Calculated properties

With HSE06//r²SCAN+rVV10, we obtain for the removal of one surface atom as SiF4(g) on HF-adsorbed β-Si3N4(0001) (4.0 HF per nm², starting termination 6.0 F and 6.0 NH per nm²) (1.50 nm² cell) (remark: not checked against measurements; a rebuilt layer, which a real surface needn't reach; an upper bound) an energy cost of removal at the easiest site found, with any ligands abstracted from the surface of 1.91 eV. With HSE06-D3(BJ)//r²SCAN+rVV10, we obtain for the reaction H* + H* → H2(g) (recombinative desorption) at neighbouring atoms of two dimers in one row (Si-H and Si-H) on otherwise clean 2×1-reconstructed Si(001) with the first atom's dimer partner replaced by one C atom (2.36 nm² cell) (remark: not checked against measurements) an E_rxn to fully separated products of 1.61 eV, a reaction energy, final state = products on the surface before desorption of 1.65 eV and an energy needed to release the adsorbed product into the gas phase of -0.04 eV. With RPBE//rev-vdW-DF2, we obtain for the reaction Mo(cyclo[C(CHCH3)CHCHCHCHCH])(PhEt)* → Mo(PhEt)* + cyclo[C(CHCH3)CHCHCHCHCH]* on Mo(111) (PhEt: ethylbenzene) (remark: this method puts whole depositions too far uphill) a reaction energy relative to isolated adsorbed species, without coadsorbate interactions of -0.88 eV. With HSE06 hybrid DFT, we obtain for V_O near the a-Al2O3/a-InGa3Zn2O8 interface (3.9 Å into the amorphous InGa3Zn2O8 from interface 2, at a site bonded to 2 Ga + 1 Zn) (remark: one site in one model; the glass itself may hold the carrier; a lower structure may be missing; this method missed its lab check; includes rebonding) a mass-weighted displacement ΔQ between charge states +2 and 0 of 19.6 amu^½ Å. With r²SCAN ΔSCF, we obtain for a metal with a share of the trapped electrons at interstitial H (charge -1; with two electrons trapped on metals) in amorphous mixed oxide of indium, gallium and zinc in the atomic proportions 1:2:1 (remark: not checked against measurements; a learned potential made the glass; without the cell's charged background, about 0.2 eV higher per unit of positive charge; some sites may ionize in a larger cell; most sites include a lasting rearrangement of the glass; most sites are probably less stable than at charge +1) an average In 3d binding energy shift of the 5 In atoms coordinated by 3 O, with respect to the In average in the defect-free film of -0.27 eV and an average In 3d binding energy shift of the 7 In atoms coordinated by 4 O, with respect to the In average in the defect-free film of -0.50 eV. With RPBE//rev-vdW-DF2, we obtain for the RhCl(CO)2 + AlCl2 → Rh(CO)2 + AlCl3 reaction with all species adsorbed on Al/Rh-terminated RhAl(110) (remark: this method puts whole depositions too far uphill) a reaction energy relative to isolated adsorbed species, without coadsorbate interactions of -0.61 eV. With HSE06 hybrid DFT, we obtain for interstitial O in InGaZnO4 (P2/m) (with its cations ordered, net spin 0 μB at charge +2 and 1 μB at charge +1) (remark: one vibration describes it poorly; such barriers missed their lab check, and real ones can be far lower) a classical hole capture barrier at charge +1 from the configuration coordinate diagram of 1.09 eV. Calculations on the O interstitial solute at the 22° (10 -9 -1 7)/(5 -11 6 7) asymmetric GB in hcp-Ru (site ranked 55 of 136 from the most stable by a learned potential, 0.84 solute atoms per nm²) with r2SCAN meta-GGA yield a d_min(O-Ru) of 1.98 angstrom, a Bader charge qB of the O impurity of -0.98 e and a V_Voronoi(O solute) of 11.6 Å³. Calculations on F trapped at a vacancy in cubic Ta (Im-3m, cubic) (F next to 5 Ta) with r2SCAN meta-GGA yield a partial charge on fluorine from Bader analysis of -0.84 e and a QTAIM atomic basin volume of F of 9.7 Å³. With r²SCAN molecular dynamics, we obtain for one impact of a neutral 25 eV Ar atom on pristine (-111) facet of m-HfO2 (incident along the normal, on a line that passes 0.83 Å from O 1.0 Å below the top and 1.46 Å from Hf 1.5 Å below the top, slab at 0 K, depths below the host's highest atom, negative above it) (remark: one trajectory, not a mean) an E_kin,slab(t = 1.2 fs) of 0.00 eV, an E_kin,slab(t = 7.1 fs) of 0.00 eV, an E_kin,slab(t = 13 fs) of 0.00 eV, an E_kin,slab(t = 19.1 fs) of 0.18 eV, an E_kin,slab(t = 25.9 fs) of 3.51 eV and an E_kin,slab(t = 36.3 fs) of 8.46 eV. With r²SCAN on r²SCAN+rVV10 geometries, we obtain for one CH4 molecule in amorphous SiO2 (low density) (at one cell's bottleneck, in a ring of 8 Si and 8 O atoms, centred 2.62 Å from the nearest atom of the undisturbed glass, closest contact H to O 2.31 Å) (remark: not checked against measurements; the glass is a bond-switching model) an ETS − E_gas for permeation (TS: highest point of the easiest path through the glass, gas: free-gas reference state) of 0.33 eV and a diffusion activation energy ED (maximum along the most favourable pathway through the glass, measured from the most stable site) of 0.46 eV. Calculations on Ta-site Hf in θ-TaN with r2SCAN meta-GGA (remark: a doubtful electronic state; not checked against measurements) yield a lowest eigenvalue of the elastic dipole tensor (positive for lattice expansion) of 4.6 eV, a middle principal value of the elastic dipole tensor Pij (positive = expands the crystal) of 5.6 eV and a maximum eigenvalue of the elastic dipole tensor Pij (positive = expansive) of 5.6 eV.